First-principles data

| compound | space group | method | calculated DD-RSH-CAM E<sub>g</sub>(min. direct) − E<sub>g</sub>(fundamental) [eV] |
|---|---|---|---|
| NaTl2Ba(BO3)3 | R3 | DD-RSH-CAM with spin-orbit coupling | 0.11 |
| AgBiS<sub>2</sub> | Fd-3m | DD-RSH-CAM with spin-orbit coupling | 0.76 |
| chalcopyrite LiGaTe<sub>2</sub> | - | DD-RSH-CAM with spin-orbit coupling | 0.11 |
| NaLuO<sub>2</sub> | R-3m | DD-RSH-CAM with spin-orbit coupling | 0.00 |
| Na<sub>3</sub>SrTaO<sub>5</sub> | P-1 | DD-RSH-CAM with spin-orbit coupling | 0.00 |
| Rb<sub>4</sub>Sr<sub>2</sub>ZrNbO<sub>7</sub>N | P1 | DD-RSH-CAM with spin-orbit coupling | 0.00 |
| CaSn(PO<sub>4</sub>)<sub>2</sub> | C2/m | DD-RSH-CAM with spin-orbit coupling | 0.20 |
| LaMoB<sub>4</sub> | Pbam | DD-RSH-CAM with spin-orbit coupling | 0.09 |
| CsAg<sub>2</sub>VSe<sub>4</sub> | Ama2 | DD-RSH-CAM with spin-orbit coupling | 0.11 |
| Ca2SnTe3 | I4/mmm | DD-RSH-CAM with spin-orbit coupling | 0.00 |
| CdBe<sub>4</sub>Te<sub>5</sub> | P-4m2 | DD-RSH-CAM with spin-orbit coupling | 0.00 |
| Li<sub>3</sub>Ag<sub>2</sub>Sc<sub>3</sub>In<sub>2</sub>O<sub>10</sub> | P-3m1 | DD-RSH-CAM with spin-orbit coupling | 0.77 |